{"compound": "SnGe4Si", "space_group": "No. 119", "method": "r²SCAN", "ΔE_f [eV atom⁻¹]": 0.06}